compound & space group & system & functional & elastic stiffness c44 [GPa] & ν (Hill average) & vL (polycrystal) [km/s] & polycrystalline shear wave velocity [km/s] & θD from elastic constants [K] & experimental value \\
\hline
Ti4CrMoPt2 & P4/mmm, no. 123 & same cell size and shape as Ti4CrMoCo2 & PET-OMat-S (machine-learned potential) & 77.05 & 0.368 & 5.704 & 2.606 & 362.1 & - \\
La3TeO3 & R-3, no. 148 & - & SevenNet-l3i5 (machine-learned potential) & 31.87 & 0.290 & 4.205 & 2.287 & 261.6 & - \\
hcp La & P63/mmc & - & SevenNet-l3i5 (machine-learned potential) & 4.34 & 0.407 & 2.412 & 0.954 & 96.35 & La (A3 (hexagonal), P63/mmc): Poisson's ratio = 0.288; La (dhcp, P63/mmc): Debye temperature = 142 K; La (hexagonal, P63/mmc): longitudinal speed of sound = 2770 m/s (293 K); La (α, P63/mmc): transverse speed of sound = 1540 m/s, or 1.54 km/s \\
Li8Ag & I4/mmm, no. 139 & - & PET-OMAD-S (machine-learned potential) & 13.80 & 0.308 & 4.193 & 2.209 & 279.4 & - \\